{"compound": "W", "space_group": "Im-3m", "system": "periodically ordered alloy containing 1 Rh_W per 16 W lattice sites, uncharged W15Rh ordered cell, symmetry Pm-3m, pulled along [100] under uniaxial stress", "method": "r2SCAN", "remark": "not checked against measurements; earlier instabilities weren't tested", "tensile σ_ideal (first true-stress peak) [GPa]": 26.0, "engineering strain at the peak of the tensile stress–strain curve [%]": 13.9, "relative change in theoretical tensile strength σ_th vs. the pure host [%]": -19.5}